PBE run on orthorhombic WCoP [Pnma, #62], (010) surface, slab thickness = 5.6 Å finished: work function = 4.85 eV